{"compound": "5-layer stack of BN in Ab Bc Cb Ba Ab stacking", "system": "anion positions in capital letters, lowest atomic plane first", "method": "optB86b-vdW", "remark": "not checked against measurements", "interlayer spacing between layers 1 and 2 from the bottom (nearest atomic planes) [Å]": 3.259, "interlayer spacing between layers 2 and 3 from the bottom (nearest atomic planes) [Å]": 3.263, "interlayer spacing between layers 3 and 4 from the bottom (nearest atomic planes) [Å]": 3.248, "interlayer spacing between layers 4 and 5 from the bottom (nearest atomic planes) [Å]": 3.275}
{"compound": "4L WSe2 with the stacking sequence AbA/BcB/CaC/AcA", "system": "anion positions in capital letters, lowest atomic plane first", "method": "LDA", "remark": "not checked against measurements", "interlayer spacing between layers 1 and 2 from the bottom (nearest atomic planes) [Å]": 3.081, "interlayer spacing between layers 2 and 3 from the bottom (nearest atomic planes) [Å]": 3.088, "interlayer spacing between layers 3 and 4 from the bottom (nearest atomic planes) [Å]": 3.064}
{"compound": "a 5-layer stack of WS2 in AbA BcB AbA CaC AbA stacking", "system": "sites lettered from the bottom, anions in capitals", "method": "rev-vdW-DF2", "remark": "not checked against measurements", "interlayer spacing between layers 1 and 2 from the bottom (nearest atomic planes) [Å]": 3.051, "interlayer spacing between layers 2 and 3 from the bottom (nearest atomic planes) [Å]": 3.050, "interlayer spacing between layers 3 and 4 from the bottom (nearest atomic planes) [Å]": 3.050, "interlayer spacing between layers 4 and 5 from the bottom (nearest atomic planes) [Å]": 3.051}
{"compound": "WS2/MoS2/WS2 trilayer with AbA BcB CbC stacking (bottom to top)", "system": "stacking listed bottom to top, anions in uppercase, layers strained to a common in-plane lattice constant", "method": "LDA", "remark": "not checked against measurements", "interlayer spacing between layers 1 and 2 from the bottom (nearest atomic planes) [Å]": 2.909, "interlayer spacing between layers 2 and 3 from the bottom (nearest atomic planes) [Å]": 2.935}
{"compound": "5-monolayer MoS2 film with AbA BaB AbA BaB AbA stacking order", "system": "anion positions in capital letters, lowest atomic plane first", "method": "LDA", "remark": "not checked against measurements", "interlayer spacing between layers 1 and 2 from the bottom (nearest atomic planes) [Å]": 2.924, "interlayer spacing between layers 2 and 3 from the bottom (nearest atomic planes) [Å]": 2.931, "interlayer spacing between layers 3 and 4 from the bottom (nearest atomic planes) [Å]": 2.931, "interlayer spacing between layers 4 and 5 from the bottom (nearest atomic planes) [Å]": 2.924}
{"compound": "3-layer stack of H-MoTe2 in AbA CaC AcA stacking", "system": "anion positions in capital letters, lowest atomic plane first", "method": "optB86b-vdW", "remark": "not checked against measurements", "interlayer spacing between layers 1 and 2 from the bottom (nearest atomic planes) [Å]": 3.450, "interlayer spacing between layers 2 and 3 from the bottom (nearest atomic planes) [Å]": 3.406}
{"compound": "three-layer MoSe2/WSe2/MoSe2 vdW heterostack with stacking order AbA-BcB-AbA", "system": "stacking listed bottom to top, anions in uppercase, layers strained to a common in-plane lattice constant", "method": "LDA", "remark": "not checked against measurements", "interlayer spacing between layers 1 and 2 from the bottom (nearest atomic planes) [Å]": 3.066, "interlayer spacing between layers 2 and 3 from the bottom (nearest atomic planes) [Å]": 3.066}
{"compound": "3-layer stack of InSe in AbbA BccB CbbC stacking", "system": "anion positions in capital letters, lowest atomic plane first", "method": "r2SCAN+rVV10", "interlayer spacing between layers 1 and 2 from the bottom (nearest atomic planes) [Å]": 3.118, "interlayer spacing between layers 2 and 3 from the bottom (nearest atomic planes) [Å]": 3.165}